Simulation summary

Formula	Symmetry	System	Functional	Nearest-neighbor Pb-N distance (charge state +1) [Å]	off-center displacement of Pb (charge state +1) [Å]	Nearest-neighbor Pb-N distance (charge state 0) [Å]	off-center displacement of Pb (charge state 0) [Å]	Nearest-neighbor Pb-N distance (charge state -1) [Å]	off-center displacement of Pb (charge state -1) [Å]
GaAl7N8	Cm	Pb on Al's site, an ordered alloy, on the 2a site with 4 N neighbours at a mean 1.90 Å	DFT-r2SCAN	2.11	0.01	2.20	0.04	2.26	0.13